Calculated properties

We ran vdW-DF-cx on YSc$_{6}$InN$_{8}$ (Cmmm) and found that its conduction-band effective mass is 0.25 m₀.
We ran PBEsol+D3(BJ) on Ca$_{3}$PCl$_{3}$ (Pm$\bar{3}$m) and found that its mean electronic dielectric constant ε$_{∞}$ is 4.496, its isotropically averaged refractive index n(λ → ∞) is 2.120 and its optical anisotropy Δn (n$_{e}$ − n$_{o}$) is 0.000.
When Cu$_{2}$ScAlO$_{4}$ (C2/m) (uniaxially strained by -0.5% along [010]) is calculated with DFT-PBEsol, the conduction-band effective mass is 0.67 m₀.
We ran DFT-PBE on GeSi$_{5}$ (Pmma) and found that its a is 11.72 Å, its unit-cell parameter b is 3.904 Å, its lattice constant c is 5.513 Å, its D$_{calc}$ is 2.805 g/cc, its average nearest-neighbor distance is 2.377 Å and its shortest bond length from Ge to its first coordination sphere is 2.416 Å.